Computed values

* monoclinic Rb2VCl4F2 (C2/m): r2SCAN+U+rVV10 shifted to the HSE06 gap n(0) 1.73, ε_∞ 2.99, refractive index at 589 nm 1.77, long-wavelength Δn 0.095, Δn(589 nm) 0.119, Abbe number (ν_d) 22